DFT results

| Formula | System | Functional | Remark | Result |
|---|---|---|---|---|
| iodine-doped 2H-WS2 (P63/mmc) at a doping concentration of 2.3×10²¹ cm⁻³ (6.25% of S sites) | neutral dopants periodically arranged in the layered bulk, cell fixed to the undoped r2SCAN+rVV10 one, spin-orbit interaction omitted | TASK on r2SCAN+rVV10 geometries | not checked against measurements | shift of the valence band maximum on doping, referenced to the host atomic cores 0.000 eV; retained spectral weight at the valence band maximum (VBM) 94 %; I contribution to the valence band maximum 0.4 %; ΔE_CBM (doped minus undoped, host cores aligned) -0.281 eV; Bloch character retained by the conduction band edge 82 %; fraction of the conduction band edge state on iodine 6.1 % |
| monoclinic HfO2(010) sandwiched between TiN(001) electrodes | Hf atom (bonded to 6 O at 2.00 to 2.36 Å and 1 N at 2.64 Å; 2.5 Å from the defect's centre; 2.8 Å into the monoclinic HfO2(010) from the electrode's outer plane) at an O vacancy (4.4 Å into the monoclinic HfO2(010) from the electrode's outer plane) in a stack | PBEsol ΔSCF on r2SCAN geometries | atoms' shifts narrowly missed their lab check; one small model of the interface; the stack has a lower, rebuilt form; without the defect, a final state screened by an electron from the metal, up to 1 eV under the poorly screened one; the frozen core made Hf's shifts 21% too large in test molecules | Hf 4f BE shift vs. the same atom without the defect -0.39 eV; Hf 4f binding-energy shift excluding final-state screening, vs. the same atom with no defect -0.30 eV; final-state contribution to the Hf 4f core-level shift relative to the same atom without the defect -0.09 eV |